spinel ZnFe2O4 (Fd-3m) by r2SCAN+D3 (remark: the highest of several; with HSE06's ε∞) → longitudinal optical phonon frequency at the Γ point 661 1/cm
perovskite YTiO3 (Pnma) by HSEsol (remark: the highest of several in any direction) → longitudinal optical phonon frequency at the Γ point 700 1/cm
KTaO3 (Pm-3m) by r2SCAN meta-GGA (remark: the highest of several) → longitudinal optical phonon frequency at the Γ point 807 1/cm
YAG (Y3Al5O12) by r2SCAN+D4 (remark: the highest of several) → longitudinal optical phonon frequency at the Γ point 862 1/cm
alpha-CuGaO2 by PBE0 (remark: the highest of several in any direction) → longitudinal optical phonon frequency at the Γ point 766 1/cm
YbTe (Fm-3m) by r2SCAN+rVV10 (remark: the same as its TO mode, since it is a metal in this method) → longitudinal optical phonon frequency at the Γ point 123 1/cm; vs experiment: zone-centre LO phonon 145 cm⁻¹ (IR)
wurtzite GaN by HSEsol (remark: the highest of several in any direction) → longitudinal optical phonon frequency at the Γ point 766 1/cm; vs experiment: zone-centre LO phonon 736 cm⁻¹ (wurtzite, polar optical phonon)
ZnMn2O4 (I41/amd) by PBE0 (remark: the highest of several in any direction) → longitudinal optical phonon frequency at the Γ point 744 1/cm
Na2Ti3O7 (P21/m) by revPBE+D3 (remark: the highest of several in any direction) → longitudinal optical phonon frequency at the Γ point 941 1/cm
pyrochlore La2Hf2O7 (Fd-3m) by r2SCAN meta-GGA (remark: the highest of several) → longitudinal optical phonon frequency at the Γ point 646 1/cm
rutile MgF2 by HSE06 hybrid DFT (remark: the highest of several in any direction) → longitudinal optical phonon frequency at the Γ point 617 1/cm
zircon-type ErPO4 by r2SCANh (remark: the highest of several in any direction) → longitudinal optical phonon frequency at the Γ point 1211 1/cm
rutile SnO2 (P42/mnm) by HSEsol (remark: the highest of several in any direction) → longitudinal optical phonon frequency at the Γ point 770 1/cm
chalcopyrite CuGaS2 by r2SCAN0 (remark: the highest of several in any direction) → longitudinal optical phonon frequency at the Γ point 410 1/cm
MgFe2O4 (Imma) by PBE+U (remark: the highest of several in any direction) → longitudinal optical phonon frequency at the Γ point 667 1/cm
TmPO4 (I41/amd) by r2SCANh (remark: the highest of several in any direction) → longitudinal optical phonon frequency at the Γ point 1214 1/cm
scheelite-type SrMoO4 by r2SCAN+D4 (remark: the highest of several in any direction) → longitudinal optical phonon frequency at the Γ point 920 1/cm
rhombohedral CrBr3 by r2SCAN meta-GGA (remark: the highest of several in any direction; with HSE06's ε∞) → longitudinal optical phonon frequency at the Γ point 311 1/cm
SbSeI (Pnma) by RPBE (remark: it relaxed far from the starting structure; the highest of several in any direction) → longitudinal optical phonon frequency at the Γ point 228 1/cm
WOCl4 (I4) by GGA-PBEsol (remark: the highest of several in any direction) → longitudinal optical phonon frequency at the Γ point 884 1/cm
elpasolite Cs2NaFeCl6 by revPBE (remark: the highest of several) → longitudinal optical phonon frequency at the Γ point 246 1/cm
GdFeO3 (Pnma) by GGA-PBEsol (remark: the highest of several in any direction) → longitudinal optical phonon frequency at the Γ point 551 1/cm
LiYF4 (I41/a) by r2SCAN+D3 (remark: the highest of several in any direction) → longitudinal optical phonon frequency at the Γ point 597 1/cm
ZrSnS3 (Pnma) by HSEsol (remark: the highest of several in any direction) → longitudinal optical phonon frequency at the Γ point 350 1/cm